First-principles data

Formula & Case & Method & Remark & Result \\
\hline
tetragonal P42/nmc HfO2 (100) film sandwiched between Pt(110) electrodes under short-circuit conditions & 8 cation planes thick, clamped to the polar phase's lattice, pseudocubic indices, fourfold axis in the plane along the polar phase's long axis, fcc Pt strained to fit the film, abrupt single-domain model & r²SCAN+rVV10 & not checked against measurements; the electrode is strained by up to 6.2%; the film didn't stay uniform, so its phase and any polarization are only the starting ones; an electrode reconstructed; an electrode reconstructed in the reference capacitor & change in the capacitor's total energy on going from the polar film to this phase 70 meV per formula unit \\
tetragonal P42/nmc HfO2 (100) film sandwiched between Ir(110) electrodes under short-circuit conditions & 8 cation planes thick, clamped to the polar phase's lattice, pseudocubic indices, fourfold axis in the plane along the polar phase's long axis, fcc Ir strained to fit the film, abrupt single-domain model & PBEsol on r²SCAN+rVV10 geometries & not checked against measurements & change in the capacitor's total energy on going from the polar film to this phase 68 meV per formula unit; two-interface and field contribution to the energy versus the polar capacitor -0.14 J/m² \\